Crystal & Symmetry & Functional & Remark & Mixing enthalpy with respect to P63mc BaCdOS and P63mc BaZnOS [meV/atom] \\
\hline
Ba4ZnCd3O4S4 & Cm, monoclinic & BLYP & doubtful: it includes the strain energy of another functional's geometry & 0.790 \\